Calculated properties

Within r2SCAN+rVV10, Ba2PdPH in P21/m is found to have a mean net atomic charge of Ba from Bader analysis of 1.27 e, a mean net atomic charge of Pd from Bader analysis of -0.56 e, a mean net atomic charge of P from Bader analysis of -1.42 e and a mean net atomic charge of H from Bader analysis of -0.55 e. Pd6Cu2Al in Fmmm, orthorhombic was studied in r²SCAN, where its real part of the dielectric function at 633 nm equals -9.3 and its imaginary relative permittivity (2nk) at 633 nm equals 17. Cr3Rh5 in Cmmm was studied in r²SCAN, where its C11 equals 320 GPa, its C12 equals 162 GPa, its C13 equals 155 GPa, its C22 equals 319 GPa, its C23 equals 139 GPa and its C33 equals 319 GPa. Within r²SCAN, Mo2AsP3 in Cm is found to have an ε″ (interband, 0.5 eV) of 2.5, an ε″ (interband, 0.75 eV) of 8.0, an ε″ (interband, 1 eV) of 9.7, an ε″ (interband, 1.25 eV) of 9.9, an ε″ (interband, 1.5 eV) of 15 and an ε″ (interband, 2 eV) of 17. K3Sr2Cl7 in I4/mmm, tetragonal was studied in HSE06, where its theoretical lowest direct bandgap equals 5.78 eV and its theoretical band-gap energy (incl. SOC) equals 5.68 eV. Within r²SCAN, Ni12GaGe3 in P4/mmm is found to have a volume per atom of 11.0 A^3/atom. Within r²SCAN, La2Zn3In2 in C2/m, monoclinic is found to have a CIELAB lightness L* of 81, a colour parameter a* of -1, a b* value of 4 and a CIELAB chroma C* of 5. Within r²SCAN, Ag3Sn in Cmcm, orthorhombic is found to have an average QTAIM atomic volume of Ag of 18.1 Å³ and an average QTAIM atomic volume of Sn of 20.9 Å³.